formula	case	theory	result
the first transition state in the aqueous cleavage of the Si-O bond of SiF3-OSi(OH)3 (a cluster model of SiO2) by acid hydrolysis with H3O⁺	1 further explicit water, etchant at 1 mol/L, associative path; at this point: Si-O forms	B3LYP-D4/C-PCM	r(Si–O_leaving) 1.587 Å; imaginary frequency (absolute value) 44 1/cm; Si···O distance for the bond being formed 2.609 Å; forming bond–leaving group bond angle 77 deg
Si(OSiH₃)F₂-OSiH₃ (SiO₂ cluster model) + H2O at TS1 of aqueous Si-O bond cleavage	6 further explicit waters, in pure water, associative path; at this point: Si-O forms	B3LYP-D4/C-PCM	r(Si–O_leaving) 1.613 Å; imaginary frequency (absolute value) 149 1/cm; Si···O distance for the bond being formed 2.258 Å; forming bond–leaving group bond angle 83 deg
SiO₂ model cluster Si(OSiH₃)F₂-OSiH₃ at the second transition state of its silicon–oxygen bond scission by H₃PO₄ in aqueous medium	no further explicit waters, etchant at 1 mol/L, associative path; at this point: Si-O breaks and H transfer	B3LYP-D4/C-PCM	r(Si–O_leaving) 1.834 Å; imaginary frequency (absolute value) 631 1/cm
the third transition state in the aqueous cleavage of the Si-O bond of Si(OSiH3)3-OSiH3 (a cluster model of SiO2) by HF with HCl	3 further explicit waters, etchant at 1 mol/L, its parts already together, associative path; at this point: Si-O breaks	B3LYP-D4/C-PCM	r(Si–O_leaving) 2.191 Å; imaginary frequency (absolute value) 80 1/cm